| formula | case | functional | remark | result |
|---|---|---|---|---|
| the aqueous cleavage of the Si-N bond of SiF3-NHSiH3 (a cluster model of silicon nitride) by HF | 1 further explicit water, etchant at 1 mol/L, associative path | LC-ωPBE-D3(BJ)/SMD//B3LYP-D4 | this method missed its lab check; rough, as its top isn't a saddle; ωB97M-V's Si-N barriers are far below those from measured etch rates | overall free-energy barrier ΔG‡ (25 °C, largest climb from the reactants or any earlier minimum) 56.0 kJ mol⁻¹; common logarithm of the transition-state theory (TST) rate per bond per second in 1 molar etchant at 25 °C 3.0 |
| Ge(GeH₃)(OH)₂-GeH₃ + HF reaction in water (Ge-Ge cleavage, Ge cluster model) | explicit solvation by 2 extra waters, 1 molar etchant, direct channel, not via an adduct | PBE0-D3(BJ)/SMD//B3LYP-D4 | this method missed its lab check; ωB97M-V's barriers for Ge and SiGe are far above those from measured etch rates | overall free-energy barrier ΔG‡ (25 °C, largest climb from the reactants or any earlier minimum) 139.3 kJ mol⁻¹; common logarithm of the transition-state theory (TST) rate per bond per second in 1 molar etchant at 25 °C -11.6 |
| silicon nitride Si-N scission by HF₂⁻ with NH₄⁺ (aqueous, cluster model Si(NH₂)(OH)₂-NHSiH₃) | associative route in 1 M pre-associated etchant with 3 extra explicit solvent waters | PBE0-D3(BJ)/SMD//B3LYP-D4 | this method missed its lab check; probably overstates the barrier, as another protonated group would leave first; ωB97M-V's Si-N barriers are far below those from measured etch rates | overall free-energy barrier ΔG‡ (25 °C, largest climb from the reactants or any earlier minimum) 43.1 kJ mol⁻¹; log10 of the Eyring rate constant per bond (s⁻¹) at 25 °C and 1 M preassociated etchant 5.2 |
| aqueous cleavage of the Si-Sb bond of SiF3-SbH2 (a cluster model of antimony-doped silicon) by F⁻ | 3 extra explicit H2O, [etchant] = 1 M, associative pathway | ωB97M-V/SMD//B3LYP-D4 | this method missed its lab check; rough, as its top isn't a saddle | overall free-energy barrier ΔG‡ (25 °C, largest climb from the reactants or any earlier minimum) 34.2 kJ mol⁻¹; common logarithm of the transition-state theory (TST) rate per bond per second in 1 molar etchant at 25 °C 6.8; log10 of the bimolecular Eyring rate constant per bond (L mol⁻¹ s⁻¹, 25 °C, dilute limit) 6.8 |
| the aqueous oxidation of the Si-C bond of Si(OH)2F-CH2SiH3 (a cluster model of SiC or SiCO) by H2O2 | 3 further explicit waters, etchant at 1 mol/L, multistep oxidation | LC-ωPBE-D3(BJ)/SMD//B3LYP-D4 | this method missed its lab check | overall free-energy barrier ΔG‡ (25 °C, largest climb from the reactants or any earlier minimum) 167.9 kJ mol⁻¹; common logarithm of the transition-state theory (TST) rate per bond per second in 1 molar etchant at 25 °C -16.6 |
| aqueous cleavage of the Si-O bond of Si(OH)3-OPO(OH)2 (a cluster model of phosphosilicate glass) by HF2⁻ with NH4⁺ | associative route in 1 M pre-associated etchant with 3 extra explicit solvent waters | PBE0-D3(BJ)/SMD//B3LYP-D4 | this method missed its lab check | overall free-energy barrier ΔG‡ (25 °C, largest climb from the reactants or any earlier minimum) 39.0 kJ mol⁻¹; log10 of the Eyring rate constant per bond (s⁻¹) at 25 °C and 1 M preassociated etchant 6.0 |
| oxidation of the Ge–Ge bond in the Ge model cluster GeH(GeH₃)₂-GeH₃ by aqueous H₂SO₅ | 3 extra waters included explicitly, relative to the preassociated etchant at 1 M, single-step oxidation path | PBE0-D3(BJ)/SMD//B3LYP-D4 | this method missed its lab check; B3LYP-D4 and ωB97M-V disagree, so the saddle may be misplaced; ωB97M-V's barriers for Ge and SiGe are far above those from measured etch rates | overall free-energy barrier ΔG‡ (25 °C, largest climb from the reactants or any earlier minimum) 116.1 kJ mol⁻¹; log10 of the Eyring rate constant per bond (s⁻¹) at 25 °C and 1 M preassociated etchant -7.5 |
| aqueous SiH₂(OH)-GeH₃ + HF + H₃O⁺ reaction (Si–Ge cleavage, SiGe cluster model) | associative route in 1 M pre-associated etchant with 3 extra explicit solvent waters, an alternative to the lowest-lying route located | PBE0-D3(BJ)/SMD//B3LYP-D4 | this method missed its lab check; ωB97M-V's barriers for Ge and SiGe are far above those from measured etch rates | overall free-energy barrier ΔG‡ (25 °C, largest climb from the reactants or any earlier minimum) 103.8 kJ mol⁻¹ |
| the aqueous cleavage of the Si-O bond of SiF3-OSiH3 (a cluster model of SiO2) by F⁻ | 1 further explicit water, etchant at 1 mol/L, associative path | ωB97M-V/SMD//B3LYP-D4 | this method missed its lab check; with so few waters the barrier may be far off | ΔG‡(25 °C, largest rise from reactants or any earlier minimum, incl. off-path) 74.7 kJ mol⁻¹; common logarithm of the transition-state theory (TST) rate per bond per second in 1 molar etchant at 25 °C -0.3 |
| the aqueous cleavage of the In-O bond of InCl2(H2O)-OIn(OH)2(H2O) (a cluster model of In2O3) by F⁻ | 3 further explicit waters, etchant at 1 mol/L, an alternative to the lowest path found, a path on which the metal first binds the new group | ωB97M-V/C-PCM//B3LYP-D4 | this method missed its lab check; the metal has fewer neighbors than in many solids, so may react far more easily than its film; the metal may hold too few waters; ωB97M-V's barriers on metals are below measured ones; forms with a further bridge, which can be much lower, were left out | overall free-energy barrier ΔG‡ (25 °C, largest climb from the reactants or any earlier minimum) 68.1 kJ mol⁻¹ |
| HF₂⁻ attack on Si(OSiH₃)(SiH₃)₂–H (molecular model of native silicon oxide) in water with rupture of the Si–H bond | 3 extra explicit H2O, [etchant] = 1 M, associative pathway | LC-ωPBE-D3(BJ)/SMD//B3LYP-D4 | this method missed its lab check | overall free-energy barrier ΔG‡ (25 °C, largest climb from the reactants or any earlier minimum) 71.9 kJ mol⁻¹; common logarithm of the transition-state theory (TST) rate per bond per second in 1 molar etchant at 25 °C 0.2 |
| aqueous cleavage of the Si-Ge bond of Si(OH)2-Ge on an edge of a ten-atom cage cut from silicon and capped with H, as on a (100) face, with Si elsewhere (a cluster model of SiGe) by F⁻ | 3 extra explicit H2O, [etchant] = 1 M, associative pathway | ωB97M-V/SMD//B3LYP-D4 | this method missed its lab check; ωB97M-V's barriers for Ge and SiGe are far above those from measured etch rates | overall free-energy barrier ΔG‡ (25 °C, largest climb from the reactants or any earlier minimum) 34.1 kJ mol⁻¹; common logarithm of the transition-state theory (TST) rate per bond per second in 1 molar etchant at 25 °C 6.8; log10 of the bimolecular Eyring rate constant per bond (L mol⁻¹ s⁻¹, 25 °C, dilute limit) 6.8 |
| aqueous cleavage of the Si-O bond of Si(OH)3-OAs(OH)2 (a cluster model of arsenic-doped oxide) by OH⁻ with N(CH3)4⁺ | associative route in 1 M pre-associated etchant with 3 extra explicit solvent waters, an alternative to the lowest-lying route located | r²SCAN-D4/SMD//B3LYP-D4 | this method missed its lab check | overall free-energy barrier ΔG‡ (25 °C, largest climb from the reactants or any earlier minimum) 59.2 kJ mol⁻¹ |
| Si–Si bond oxidation in SiH₂(SiH₃)-SiH₃ (Si cluster model) by aqueous HO₂⁻ | pathway other than the lowest located, oxidation via two or more elementary steps, 4 additional waters treated explicitly, 1 molar etchant | ωB97M-V/C-PCM//B3LYP-D4 | this method missed its lab check | overall free-energy barrier ΔG‡ (25 °C, largest climb from the reactants or any earlier minimum) 56.7 kJ mol⁻¹ |
| GeH₂(GeH₃)-GeH₃ + HF reaction in water (Ge-Ge cleavage, Ge cluster model) | no added explicit water, 1 mol L⁻¹ etchant, direct reaction path bypassing any adduct | r²SCAN-D4/SMD//B3LYP-D4 | this method missed its lab check; ωB97M-V's barriers for Ge and SiGe are far above those from measured etch rates | overall free-energy barrier ΔG‡ (25 °C, largest climb from the reactants or any earlier minimum) 183.1 kJ mol⁻¹; common logarithm of the transition-state theory (TST) rate per bond per second in 1 molar etchant at 25 °C -19.3 |
| the aqueous cleavage of the Si-O bond of Si(OSi(OH)3)F2-OSi(OH)3 (a cluster model of SiO2) by HF2⁻ | 3 further explicit waters, etchant at 1 mol/L, an alternative to the lowest path found, associative path | ωB97M-V/C-PCM//B3LYP-D4 | this method missed its lab check; rough, as a constrained structure stands in for a saddle | overall free-energy barrier ΔG‡ (25 °C, largest climb from the reactants or any earlier minimum) 30.8 kJ mol⁻¹ |